Tl2LaYSe4 (space group P2/m)
functional: r2SCAN+rVV10
mh* (⊥ ab plane): 0.21 m_0
m*h,a: 0.47 m_0
hole effective mass along the b axis: 0.47 m_0